Within HSE06 on r2SCAN geometries, Be-doped InAs (F-43m, 6.25% of In sites substituted, 1.1×10²¹ cm⁻³) (ordered doping with neutral centers, lattice parameters constrained to undoped r2SCAN+rVV10 values, excluding spin-orbit coupling) (remark: not checked against measurements) is found to have a penetration of the Fermi level into the valence band of 0.288 eV and an energy difference between the conduction band edge and the Fermi level (Ec − EF) of 0.698 eV.
Within HSE06 on r2SCAN geometries, F-43m InP containing 7.3×10²⁰ cm⁻³ of C_P defects (3.7% of P sites) (ordered doping with neutral centers, lattice parameters constrained to undoped r2SCAN+rVV10 values, excluding spin-orbit coupling) (remark: not checked against measurements) is found to have a distance of EF below the VB edge (undoped host, equal number of holes, jellium countercharge) of 0.211 eV.
Al-doped SiGe (F-43m, 6.25% of Ge sites substituted, 1.5×10²¹ cm⁻³) (ordered alloy, neutral dopants in a periodic supercell, undoped r2SCAN lattice parameters, without SOC) was studied in TASK on r2SCAN geometries (remark: not checked against measurements), where its rigid-band Fermi energy measured downward from the valence band edge of the dopant-free host at matched hole density equals 0.501 eV and its Fermi-level DOS of the undoped crystal in the rigid-band approximation (RBA) at the same hole density p equals 5e+21 per eV per cm³.
Within HSE06 on r2SCAN geometries, B-doped SiGe (F-43m, 6.25% of Si sites substituted, 1.5×10²¹ cm⁻³) (ordered alloy, neutral dopants in a periodic supercell, undoped r2SCAN lattice parameters, without SOC) (remark: not checked against measurements) is found to have a penetration of the Fermi level into the valence band of 0.452 eV and an energy difference between the conduction band edge and the Fermi level (Ec − EF) of 1.487 eV.
F-43m GaAs containing 3.4×10²⁰ cm⁻³ of Be_Ga defects (1.56% of Ga sites) (periodically repeated neutral dopants, lattice constants fixed at the undoped r2SCAN values, no SOC) was studied in TASK on r2SCAN geometries (remark: not checked against measurements), where its penetration of the Fermi level into the valence band equals 0.149 eV and its energy difference between the conduction band edge and the Fermi level (Ec − EF) equals 1.699 eV.
Within LAK on r2SCAN geometries, Ge (Fd-3m) with B on 1.85% of the Ge sites (8.1×10²⁰ cm⁻³) (periodic array of neutral dopants, at the undoped r2SCAN lattice, no spin-orbit coupling, conduction band edge taken at L) (remark: not checked against measurements) is found to have a rigid-band Fermi energy measured downward from the valence band edge of the dopant-free host at matched hole density of 0.358 eV and a Fermi-level DOS of the undoped crystal in the rigid-band approximation (RBA) at the same hole density p of 3.8e+21 per eV per cm³.
Al-doped SiGe (F-43m, 6.25% of Si sites substituted, 1.5×10²¹ cm⁻³) (ordered alloy, neutral dopants in a periodic supercell, undoped r2SCAN lattice parameters, without SOC) was studied in r2SCAN meta-GGA (remark: not checked against measurements), where its penetration of the Fermi level into the valence band equals 0.415 eV and its energy difference between the conduction band edge and the Fermi level (Ec − EF) equals 1.122 eV.
Within r2SCAN on r2SCAN+rVV10 geometries, 2H-phase WS2 (P63/mmc) with 12.5% substitution of Ta for W (dopant density 2.3×10²¹ cm⁻³) (layered bulk crystal, periodic neutral dopants, pristine r2SCAN+rVV10 cell, no SOC) (remark: not checked against measurements) is found to have a rigid-band Fermi energy measured downward from the valence band edge of the dopant-free host at matched hole density of 0.729 eV and a Fermi-level DOS of the undoped crystal in the rigid-band approximation (RBA) at the same hole density p of 9.6e+21 per eV per cm³.
Within HSE06 on r2SCAN geometries, C-doped GaAs (F-43m, 6.25% of As sites substituted, 1.4×10²¹ cm⁻³) (periodically repeated neutral dopants, lattice constants fixed at the undoped r2SCAN values, no SOC) (remark: not checked against measurements) is found to have a penetration of the Fermi level into the valence band of 0.328 eV and an energy difference between the conduction band edge and the Fermi level (Ec − EF) of 1.362 eV.
Within HSE06 on r2SCAN geometries, diamond-cubic Ge (Fd-3m) with 3.12% of its atoms replaced by Al (1.4×10²¹ cm⁻³) (regularly spaced neutral dopants, constrained to the pristine r2SCAN cell, no SO coupling, CBM assigned to the L point) (remark: not checked against measurements) is found to have a penetration of the Fermi level into the valence band of 0.471 eV and an energy difference between the conduction band edge and the Fermi level (Ec − EF) of 1.186 eV.
Within LAK on r2SCAN+rVV10 geometries, 2H-WS2 (P63/mmc) with a substitutional Ta_W density of 3.7×10²⁰ cm⁻³ (2% of the W sublattice) (layered bulk crystal, periodic neutral dopants, pristine r2SCAN+rVV10 cell, no SOC) (remark: not checked against measurements) is found to have a penetration of the Fermi level into the valence band of 0.255 eV and an energy difference between the conduction band edge and the Fermi level (Ec − EF) of 1.417 eV.
GaAs (F-43m) with C on 3.7% of the As sites (8.1×10²⁰ cm⁻³) (periodic array of neutral dopants, at the undoped r2SCAN lattice, no spin-orbit coupling) was studied in r2SCAN meta-GGA (remark: not checked against measurements), where its penetration of the Fermi level into the valence band equals 0.236 eV and its energy difference between the conduction band edge and the Fermi level (Ec − EF) equals 0.931 eV.
GaN:Be (P63mc, [Be] = 2.7×10²¹ cm⁻³, 6.25% of Ga sites) (periodically repeated neutral dopants, lattice constants fixed at the undoped r2SCAN values, no SOC) was studied in HSE06 on r2SCAN geometries (remark: not checked against measurements), where its distance of EF below the VB edge (undoped host, equal number of holes, jellium countercharge) equals 0.311 eV.
4H-SiC (P63mc) with a substitutional Al concentration of 1.3×10²¹/cm³ (2.78% of Si lattice sites) (ordered neutral h-site dopants, 4 C neighbors, undoped-host lattice (r2SCAN), site sym. 3m, w/o SOC) was studied in LAK on r2SCAN geometries (remark: not checked against measurements; another form is close in energy, and other methods may prefer it), where its penetration of the Fermi level into the valence band equals 0.169 eV and its energy difference between the conduction band edge and the Fermi level (Ec − EF) equals 3.134 eV.
F-43m GaAs containing 8.1×10²⁰ cm⁻³ of Mg_Ga defects (3.7% of Ga sites) (periodically repeated neutral dopants, lattice constants fixed at the undoped r2SCAN values, no SOC) was studied in HSE06 on r2SCAN geometries (remark: not checked against measurements), where its rigid-band Fermi energy measured downward from the valence band edge of the dopant-free host at matched hole density equals 0.255 eV and its Fermi-level DOS of the undoped crystal in the rigid-band approximation (RBA) at the same hole density p equals 5e+21 per eV per cm³.
2H-phase WSe2 (P63/mmc) with 6.25% substitution of P for Se (dopant density 2.0×10²¹ cm⁻³) (layered bulk crystal, periodic neutral dopants, pristine r2SCAN+rVV10 cell, no SOC) was studied in TASK on r2SCAN+rVV10 geometries (remark: not checked against measurements), where its rigid-band Fermi energy measured downward from the valence band edge of the dopant-free host at matched hole density equals 0.460 eV and its Fermi-level DOS of the undoped crystal in the rigid-band approximation (RBA) at the same hole density p equals 1.1e+22 per eV per cm³.
F-43m InP containing 3.1×10²⁰ cm⁻³ of Si_P defects (1.56% of P sites) (ordered doping with neutral centers, lattice parameters constrained to undoped r2SCAN+rVV10 values, excluding spin-orbit coupling) was studied in TASK on r2SCAN geometries (remark: not checked against measurements), where its rigid-band Fermi energy measured downward from the valence band edge of the dopant-free host at matched hole density equals 0.116 eV and its Fermi-level DOS of the undoped crystal in the rigid-band approximation (RBA) at the same hole density p equals 4e+21 per eV per cm³.
the P6₃mc phase of GaN with 2.08% of its gallium atoms replaced by magnesium (9.2×10²⁰ cm⁻³) (periodically repeated neutral dopants, lattice constants fixed at the undoped r2SCAN values, no SOC) was studied in r2SCAN meta-GGA (remark: not checked against measurements), where its penetration of the Fermi level into the valence band equals 0.120 eV and its energy difference between the conduction band edge and the Fermi level (Ec − EF) equals 2.477 eV.
Si3Ge (P-4m2) with In on 2.08% of the Si sites (7.5×10²⁰ cm⁻³) (ordered alloy, periodic array of neutral dopants, site beside 2 Si and 2 Ge, at the undoped r2SCAN lattice, site symmetry mm2, no spin-orbit coupling) was studied in TASK on r2SCAN geometries (remark: not checked against measurements; another form is close in energy, and other methods may prefer it), where its penetration of the Fermi level into the valence band equals 0.270 eV and its energy difference between the conduction band edge and the Fermi level (Ec − EF) equals 0.909 eV.
2H-WSe2 (P63/mmc) with a substitutional P_Se density of 5.0×10²⁰ cm⁻³ (1.56% of the Se sublattice) (layered bulk crystal, periodic neutral dopants, pristine r2SCAN+rVV10 cell, no SOC) was studied in LAK on r2SCAN+rVV10 geometries (remark: not checked against measurements), where its rigid-band Fermi energy measured downward from the valence band edge of the dopant-free host at matched hole density equals 0.264 eV and its Fermi-level DOS of the undoped crystal in the rigid-band approximation (RBA) at the same hole density p equals 4.2e+21 per eV per cm³.
F-43m InP containing 3.1×10²⁰ cm⁻³ of Mg_In defects (1.56% of In sites) (ordered doping with neutral centers, lattice parameters constrained to undoped r2SCAN+rVV10 values, excluding spin-orbit coupling) was studied in TASK on r2SCAN geometries (remark: not checked against measurements), where its distance of EF below the VB edge (undoped host, equal number of holes, jellium countercharge) equals 0.116 eV.
Within TASK on r2SCAN geometries, GaN:Mg (P63mc, [Mg] = 1.2×10²¹ cm⁻³, 2.78% of Ga sites) (periodically repeated neutral dopants, lattice constants fixed at the undoped r2SCAN values, no SOC) (remark: not checked against measurements) is found to have a distance of EF below the VB edge (undoped host, equal number of holes, jellium countercharge) of 0.163 eV.
Within LAK on r2SCAN+rVV10 geometries, V-substituted 2H-WS2 (P63/mmc, 2% of W replaced, N_V = 3.7×10²⁰ cm⁻³) (layered bulk crystal, periodic neutral dopants, pristine r2SCAN+rVV10 cell, no SOC) (remark: not checked against measurements) is found to have a distance of EF below the VB edge (undoped host, equal number of holes, jellium countercharge) of 0.277 eV.
boron-doped silicon (Fd-3m) with a substitutional dopant concentration of 2.3×10²⁰ cm⁻³ (0.463 at.%) (periodically repeated neutral dopants, lattice constants fixed at the undoped r2SCAN values, no SOC) was studied in r2SCAN meta-GGA (remark: not checked against measurements), where its penetration of the Fermi level into the valence band equals 0.117 eV and its energy difference between the conduction band edge and the Fermi level (Ec − EF) equals 0.887 eV.
Within LAK on r2SCAN geometries, F-43m GaAs containing 6.9×10²⁰ cm⁻³ of C_As defects (3.12% of As sites) (periodically repeated neutral dopants, lattice constants fixed at the undoped r2SCAN values, no SOC) (remark: not checked against measurements) is found to have a penetration of the Fermi level into the valence band of 0.208 eV and an energy difference between the conduction band edge and the Fermi level (Ec − EF) of 1.414 eV.
InP (F-43m) with Cd on 3.12% of the In sites (6.1×10²⁰ cm⁻³) (periodic array of neutral dopants, at the undoped r2SCAN+rVV10 lattice, no spin-orbit coupling) was studied in r2SCAN meta-GGA (remark: not checked against measurements), where its distance of EF below the VB edge (undoped host, equal number of holes, jellium countercharge) equals 0.175 eV.
Within HSE06 on r2SCAN geometries, 3C-SiC (F-43m) containing 1.5×10²¹ cm⁻³ of substitutional Ga_Si (3.12% of the Si sublattice) (periodically repeated neutral dopants, lattice constants fixed at the undoped r2SCAN values, no SOC) (remark: not checked against measurements) is found to have a rigid-band Fermi energy measured downward from the valence band edge of the dopant-free host at matched hole density of 0.164 eV and a Fermi-level DOS of the undoped crystal in the rigid-band approximation (RBA) at the same hole density p of 1.3e+22 per eV per cm³.
2H-WSe2 (P63/mmc) with a substitutional Ta_W density of 6.7×10²⁰ cm⁻³ (4.17% of the W sublattice) (layered bulk crystal, periodic neutral dopants, pristine r2SCAN+rVV10 cell, no SOC) was studied in LAK on r2SCAN+rVV10 geometries (remark: not checked against measurements; the sampled k-points may miss some valleys), where its distance of EF below the VB edge (undoped host, equal number of holes, jellium countercharge) equals 0.302 eV.
Within LAK on r2SCAN geometries, Si (Fd-3m) with In on 3.12% of the Si sites (1.5×10²¹ cm⁻³) (periodic array of neutral dopants, at the undoped r2SCAN lattice, no spin-orbit coupling) (remark: not checked against measurements) is found to have a distance of EF below the VB edge (undoped host, equal number of holes, jellium countercharge) of 0.390 eV.
Within TASK on r2SCAN geometries, F-43m SiGe containing 7.3×10²⁰ cm⁻³ of Ga_Si defects (3.12% of Si sites) (ordered alloy, neutral dopants in a periodic supercell, undoped r2SCAN lattice parameters, without SOC) (remark: not checked against measurements) is found to have a rigid-band Fermi energy measured downward from the valence band edge of the dopant-free host at matched hole density of 0.329 eV and a Fermi-level DOS of the undoped crystal in the rigid-band approximation (RBA) at the same hole density p of 3.6e+21 per eV per cm³.
Within TASK on r2SCAN geometries, diamond-cubic Si (Fd-3m) with 3.12% of its atoms replaced by B (1.5×10²¹ cm⁻³) (periodically repeated neutral dopants, lattice constants fixed at the undoped r2SCAN values, no SOC) (remark: not checked against measurements) is found to have a penetration of the Fermi level into the valence band of 0.445 eV and an energy difference between the conduction band edge and the Fermi level (Ec − EF) of 1.447 eV.
2H-WSe2 (P63/mmc) with Nb on 4.17% of the W sites (6.7×10²⁰ cm⁻³) (bulk layered crystal, periodic array of neutral dopants, at the undoped r2SCAN+rVV10 lattice, no spin-orbit coupling) was studied in r2SCAN on r2SCAN+rVV10 geometries (remark: not checked against measurements; the sampled k-points may miss some valleys), where its penetration of the Fermi level into the valence band equals 0.265 eV and its energy difference between the conduction band edge and the Fermi level (Ec − EF) equals 1.365 eV.